ωB97M-V//r2SCAN+rVV10 predicts that the etch reaction HfF4(s) + TMEDA(g) → HfF4(TMEDA)(g) (TMEDA = tetramethylethylenediamine) of bulk crystalline HfF₄ [C2/c] (remark: only r2SCAN+rVV10 has a lab check's verdict) has an overall reaction energy per atom removed of 0.58 eV.

rev-vdW-DF2 predicts that the reaction CH3N* → CH2N* + H* on Ru(0001) (remark: this method missed its lab check) has an ETS − EIS, with the adsorbed reactant as initial state of 0.69 eV.

CCSD(T)//ωB97X-D3(BJ) gives the gas-phase dissociative electron attachment e⁻ + NMe2Pr → CH3NCH2CH2CH3⁻ + CH3 (parent molecule: N,N-dimethylpropylamine) (remark: not checked against measurements) an Eth (thermochemical, 0 K) of 2.60 eV.

r2SCAN+rVV10//rev-vdW-DF2 gives the loss of one H atom from adsorbed SiHF₂ to the Ir(211) surface, leaving SiF₂* and H* (remark: the same calculation in rev-vdW-DF2 missed its lab check; the saddle is mainly another motion than the bond's breaking) an ETS − EIS, with the adsorbed reactant as initial state of 0.06 eV.

PBE0-D3(BJ)//ωB97X-D3(BJ) gives the gas-phase dissociative ionization e⁻ + SiMe2(OMe) → SiMe(OMe) + CH3⁺ + 2 e⁻ (remark: not checked against measurements) an Eth (thermochemical, 0 K) of 12.32 eV.

PBEsol + Landauer transport predicts that the hcp Ru(0001) / Si-terminated fluorite NiSi2(111) junction (stacking from bottom to top, 13:7 coincidence cell, strain ≤ 1.7%, close-packed rows rotated by 5° from one crystal to the next) (remark: the same calculation in r2SCAN missed its lab check on sharp joins of pure metals; an idealized interface) has a RA of 2.32 fΩ m², a mean probability of electron backscattering into the lower Ru for incidence from that side of 82.1 %, a ⟨R⟩ from the top NiSi₂ side of 55.4 % and a Landauer–Büttiker conductance per unit area of 0.2969 ×10¹⁵ S/m².

r2SCAN+rVV10 predicts that the reaction Si-Si + HF → Si-F + H-Si of one molecule with one Si-Si bond in glassy SiO_x at x = 1.5 (Si₄₄O₆₆ structural model) (at one 2.32 Å bond picked as typical, with the attacked Si bonded to 3 O and 1 Si, and the leaving Si to 2 O and 2 Si at angles of 97°, 109° and 130° to the bond, in the product) (remark: the glass is a bond-switching model) has an interatomic distance between the attacked and leaving silicon atoms of 3.33 Å, a distance from the molecule-derived F to the attacked Si site of 1.59 Å, a distance d(F–H) between the molecule's F and the H being transferred of 2.15 Å and an internuclear distance r from the migrating H to the leaving-group Si of 1.46 Å.

r²SCAN gives an In atom (bonded to 6 O; 3.76 Å from the defect) at interstitial H (charge +1; as a hydroxyl; nearest metals In at 2.4 Å, Zn at 2.5 Å, In at 2.6 Å, Zn at 2.9 Å and In at 3.2 Å) in a-In-Zn-O (cation ratio In:Zn = 5:1) (remark: not checked against measurements; a learned potential made the glass; without the cell's charged background, about 0.2 eV higher per unit of positive charge; with the core hole its sign may differ) an In 1s XPS binding energy shift (initial-state approximation) referenced to the mean of all In sites in the defect-free film of -0.08 eV and an initial-state ΔBE(In 1s) vs. the same atom without the defect of 0.02 eV.

LAK on r2SCAN geometries predicts that a Ga atom (bonded to 4 O; 3.07 Å from the defect) at interstitial H (charge -1; as a hydroxyl; nearest metals Zn at 2.3 Å, In at 2.5 Å, In at 2.8 Å, Zn at 2.8 Å and Ga at 3.1 Å) in amorphous mixed oxide of indium, gallium and zinc in the atomic proportions 1:1:2 (remark: such values missed their lab check; a learned potential made the glass; it may ionize in a larger cell; metals trap two of the electrons, and in HSE06 such forms are almost never as stable as charge +1; includes a lasting rearrangement of the glass; the sign means little, as η is near 1) has a gallium-71 quadrupolar coupling C_Q of 9.4 MHz.

one-shot HSE06 on r2SCAN+rVV10 orbitals and geometries gives a free-standing wurtzite (P6_3mc) ZnO(0001) slab with 2 cation layers (bare, faces named by its polarization as cut) (remark: not checked against measurements; the film left that phase as it relaxed, and what it became depends on the search) a slab energy in excess of the bulk crystal divided by the total area of both surfaces of 0.664 J/m² and an energy referenced to the bulk hexagonal wurtzite (P63mc) crystal of 374.4 meV per cation.

rev-vdW-DF2 gives NO on the bare tungsten (110) surface (undissociated, 0.88 molecules/nm²) (remark: at best metastable, as a reacted form is lower in r2SCAN+rVV10) a shortest bond from adsorbate O to surface W of 1.97 Å.

HSE06 ΔSCF on r2SCAN+rVV10 geometries gives a Si atom (in SiH3; bonded to 3 H, and to 2 Hf of the surface) of reacted Si2H6 (split into SiH3 (on O) and SiH3 (on Hf)) on bare monoclinic-phase HfO₂ (-111) substrate (adsorbate coverage of 0.76 per nm²) (remark: not checked against measurements; other products may be lower) a Si 2p3/2 core-level shift with respect to Si bound to 3 H and another Si in gaseous Si₂H₆ of -2.04 eV.